Computed values

near-interface Ga dangling bond (three N neighbours) with an extra O, SiO2 on polar-face GaN, 0.7 Å into the GaN from interface 1, the Ga face, (0001), of GaN against SiO2 / hybrid DFT (HSE06) (remark: one site in one model; the passivant also bonds to other atoms; this method missed its lab check) / isotropic O-17 hyperfine coupling of the atom with the most spin (charge state 0): -47.5 MHz
oxygen interstitial near the heterointerface of an amorphous HfO2 film on amorphous Al2O3, 4.4 Å into the amorphous HfO2 from interface 2, bonded to 1 Hf + 2 O at charge +2, bonded to 3 Hf at charge -2 / hybrid DFT (HSE06) (remark: one site in one model; this method missed its lab check) / isotropic O-17 hyperfine coupling of the atom with the most spin (charge state -1): -53.9 MHz